According to MACE-MPA-0 (machine-learned potential), hexagonal PdS (palladium sulfide) (No. 194) has a C11 of 72.78 GPa, a C12 of 124.5 GPa, a C13 of 103.1 GPa, a C33 of 170.7 GPa and a C44 of -1.45 GPa.
According to SevenNet-l3i5 (machine-learned potential), tetragonal MgInSnP (No. 99) has a C11 of 43.35 GPa, a C12 of 29.83 GPa, a C13 of 15.18 GPa, a C33 of 22.85 GPa and a C44 of -14.01 GPa.
According to hybrid DFT (HSE06), cubic LaPb (No. 221) (remark: doubtful: the cell is unstable against strain in DFT) has a C11 of -34.14 GPa, a C12 of 90.87 GPa and a C44 of -32.75 GPa.
According to SevenNet-0 (machine-learned potential), tetragonal Lu2ScO2 (No. 139) (on the lattice of Lu2BiO2) has a C11 of 96.32 GPa, a C12 of 75.31 GPa, a C13 of 6.98 GPa, a C33 of 20.11 GPa, a C44 of 17.82 GPa and a Voigt-Reuss-Hill Poisson ratio ν_VRH of 0.223.
At the PET-OMAD-S (machine-learned potential) level, BaTiIrGa (F-43m) shows a C11 of 126.7 GPa, a C12 of 88.49 GPa and a C44 of -22.85 GPa.
According to GFN1-xTB (tight binding), rhombohedral In3BP4 (No. 160) has a C11 of 69.09 GPa, a C12 of 82.04 GPa, a C13 of 58.98 GPa, a C33 of 146.3 GPa and a C44 of 23.13 GPa.
According to DFT (PBEsol), tetragonal Sr2SnGeP4 (No. 82) (remark: doubtful: the cell is unstable against strain in DFT) has a C11 of 115.1 GPa, a C12 of 49.64 GPa, a C13 of 30.61 GPa, a C33 of 40.71 GPa and a C44 of 11.84 GPa.
At the SevenNet-l3i5 (machine-learned potential) level, tetragonal SrCdF4 (No. 88) shows a C11 of 95.71 GPa, a C12 of 40.96 GPa, a C13 of 21.28 GPa, a C33 of 72.89 GPa and a C44 of 13.44 GPa.
According to DFT (PBEsol), tetragonal KTaF6 (potassium hexafluorotantalate) (No. 132) has a C11 of 28.09 GPa, a C12 of 16.17 GPa, a C13 of 12.50 GPa, a C33 of 24.12 GPa and a C44 of -0.06 GPa.
According to MACE-MPA-0 (machine-learned potential), tetragonal Bi3O4Cl (No. 123) (on the lattice of Bi3O4Br) has a C11 of 127.6 GPa, a C12 of 66.09 GPa, a C13 of 23.86 GPa, a C33 of 74.97 GPa and a C44 of -2.66 GPa.
According to DFT (PBEsol), cubic Pd3Sn (No. 225) (remark: doubtful: the cell is unstable against strain in DFT) has a C11 of 165.8 GPa, a C12 of 186.4 GPa and a C44 of 88.80 GPa.
At the MACE-MPA-0 (machine-learned potential) level, tetragonal CoPt2Cu5 (No. 139) shows a C11 of 288.4 GPa, a C12 of 41.42 GPa, a C13 of 163.8 GPa, a C33 of 220.2 GPa and a C44 of 105.8 GPa.